Computed values

LAK on r2SCAN geometries run on InGaZnO4 (amorphous, low density, 5.24 g/cm³), O atom (bonded to 1 In, 1 Ga and 1 Zn at 1.85 to 2.12 Å), sample 5, generated by quenching, no defect introduced (remark: such values missed their lab check; a learned potential made the glass) finished: quadrupole coupling C_Q of ¹⁷O = 5.23 MHz